DFT results

Rb2Hg3Sn2S8 in P-1 by HISS+SOC -> calculated energy band gap 3.21 eV [experiment: Rb2Hg3Sn2S8 (monoclinic): band gap = 2.4 eV]
Ag₃TiF₇ in R3m, no. 160, neutral F self-interstitial (Fᵢ), 33-atom supercell by PBEsol -> total magnetization of the cell 1 μB, max. atomic spin moment m_s 0.215 μB
RbMoTeO₆ in P312, no. 149, (11-20) surface, t_film = 8.0 Å by r2SCAN -> vacuum work function 7.64 eV
Rb₂NiS₂ in Immm, no. 71, (100) surface, t_film = 10.3 Å by HSE06 (remark: doubtful: it includes the strain energy of another functional's geometry) -> surface formation energy 0.74 J m⁻²